rutile stannic oxide in No. 136, Fe incorporated on the Sn sublattice, q = +1, 3 unpaired spins / r2SCAN / off-centre shift of iron relative to the lattice site: 0.00 Å